Computed values

We ran anisotropic Eliashberg theory in r2SCAN on Sc3AlN2 [P63/mmc] and found that its superconducting temperature by anisotropic Eliashberg theory in r2SCAN, with any correction for spin-orbit coupling is 4.3 K.